Computed values

According to r2SCAN+D3(BJ)-ATM, tetragonal O in P4₂/mnm, #136 (under 3 GPa) has a maximum site-projected spin moment of 0.657 μB.
At the BEEF-vdW level, Ag4Zn2InGa in Cmmm shows a near-Fermi-level density of states (DOS, window half-width ≈ 0.2 eV) of 0.314 states/eV per atom.
According to DFT (PBEsol), orthorhombic ordered Hg₀.₂₅Mg₀.₇₅Se in Amm2, #38 (remark: doubtful) has a direction-averaged optical dielectric constant of 6.453 and a direction-averaged n(0) of 2.540.
According to SevenNet-l3i5 (machine-learned potential), trigonal KIrSe₂ in P3̄m1, #164 has an average volume per atom of 24.3 A^3/atom.
According to HSE12s, cubic Zr₂CrAu in Fm3̄m, #225 has a calculated energy band gap of 0.00 eV.
At the r2SCAN meta-GGA level, WO2 in Fm-3m (+0.5% biaxial strain in the (001) plane) shows a minimum optical phonon frequency ω_min at the Γ point (imaginary modes negative) of -243.2 1/cm.
According to DFT (PBEsol), HfTi2V6Mn3 in Immm (-1.2% biaxial strain in the (001) plane) has a near-Fermi-level density of states (DOS, window half-width ≈ 0.4 eV) of 1.031 states/eV per atom, an E_strained − E_unstrained of 4.190 meV per atom and an average in-plane stress (tensile positive) of -4.217 GPa.
At the DD-RSH-CAM level, orthorhombic Be₂SbN₃ in Cmc2₁, #36 (under 10 GPa) shows a calculated direct gap Eg,dir of 3.902 eV.